When an YIn2Cu3O6(010) slab in #12 (15.2 Å film) is calculated with PBE (remark: doubtful: it includes the strain energy of another functional's geometry), the surface energy is 0.77 J/m².